Simulation summary

Compound, Symmetry, Functional, Result
Sc3Pd4Ga, P4/mmm, r2SCAN meta-GGA, "absorption cross section per particle volume (C_abs/V) for a small sphere immersed in water, 400 to 700 nm 27 μm²/μm³; absorption cross section per particle volume (C_abs/V) for a small sphere immersed in water, 700 to 1350 nm 5.2 μm²/μm³"
MgZr5, Cmmm, r2SCAN meta-GGA, formation enthalpy 0.1 eV per atom
FeRh2Zn, P4/mmm, r2SCAN meta-GGA, "absorption cross section per particle volume (C_abs/V) for a small sphere immersed in water, 400 to 700 nm 10 μm²/μm³; absorption cross section per particle volume (C_abs/V) for a small sphere immersed in water, 700 to 1350 nm 4.4 μm²/μm³"
Pd2SnBi, Pmmn, r2SCAN meta-GGA, imaginary dielectric function ε_2 (interband only) at 0.5 eV 94; imaginary dielectric function ε_2 (interband only) at 0.75 eV 66; imaginary dielectric function ε_2 (interband only) at 1 eV 59; imaginary dielectric function ε_2 (interband only) at 1.25 eV 37; imaginary dielectric function ε_2 (interband only) at 1.5 eV 24; imaginary dielectric function ε_2 (interband only) at 2 eV 14
CeInSiS4, P-1, r2SCAN+rVV10, electric field gradient V_zz at In 2.48 ×10²¹ V/m²; electric field gradient asymmetry η at the indium nucleus 0.55; magnitude of C_Q(In) 46.2 MHz; position of the highest-frequency peak in the indium NQR spectrum 7.52 MHz; electric field gradient V_zz at Si -1.23 ×10²¹ V/m²; electric field gradient asymmetry η at the silicon nucleus 0.46
Zr2NiCu3Al2, P3m1, r2SCAN meta-GGA, imaginary dielectric function ε_2 (interband only) at 0.5 eV 46; imaginary dielectric function ε_2 (interband only) at 0.75 eV 38; imaginary dielectric function ε_2 (interband only) at 1 eV 24; imaginary dielectric function ε_2 (interband only) at 1.25 eV 19; imaginary dielectric function ε_2 (interband only) at 1.5 eV 15; imaginary dielectric function ε_2 (interband only) at 2 eV 19
FeAu2InO6, C2/c, r2SCAN+U, maximum integrated spin magnetization within an atomic sphere 3.98 Bohr magnetons
Ca4Au3Sn, Pmm2, r2SCAN meta-GGA, formation enthalpy -0.8 eV per atom
Hg2SeBrCl, C2/m, r2SCAN+rVV10, number of electrons in occupied 3p states per Cl atom 5.6; occupied Cl 3p band center relative to the valence band maximum -2.41 eV
Ti4GeC2S, P-6m2, r2SCAN meta-GGA, shear modulus 126 GPa; modulus of elasticity 304 GPa; ν 0.21; ρ 5.15 g/cm3; bulk modulus of elasticity 173 GPa; universal anisotropy index A^U 0.05
VMoAu, C2/m, r2SCAN meta-GGA, average volume per atom 16 Å³ per atom
Y5Co2B6, R-3m, r2SCAN meta-GGA, "ω_p 2.06 eV; rms electron group velocity at E_F 2.68 ×10⁵ m/s; figure of merit ρ_0λ 33.4 ×10⁻¹⁶ Ω m²; smallest principal plasma frequency 1.14 eV; ω_p,max 2.40 eV; product of resistivity and electron mean free path along the most favourable axis 25.3 ×10⁻¹⁶ Ω m²"
BiIrF8, P21/m, r2SCAN+rVV10 shifted to the HSE06 gap, zero-frequency electronic refractive index 1.77; electronic dielectric constant 3.15; 589 nm refractive index 1.84; long-wavelength birefringence 0.079; double refraction for 589 nm light 0.104; direct absorption edge (α = 1 μm⁻¹) 2.52 eV
BaAg3Si2, C2/m, r2SCAN meta-GGA, shear modulus 28.2 GPa; modulus of elasticity 74.3 GPa; ν 0.32; ρ 6.66 g/cm3; bulk modulus of elasticity 66.9 GPa; universal anisotropy index A^U 0.82
K3Li2Ba3Al4O2(BO3)6F, P-62c, r2SCAN meta-GGA, closest B–O contact distance 1.34 angstrom; closest Al–O contact distance 1.71 angstrom; closest Li–F contact distance 1.83 angstrom; closest K–F contact distance 2.58 angstrom; closest Ba–O contact distance 2.63 angstrom
Fe4O3F5, Cmcm, r2SCAN+U, elastic tensor component C44 49.9 GPa; elastic tensor component C55 60.3 GPa; elastic tensor component C66 26.2 GPa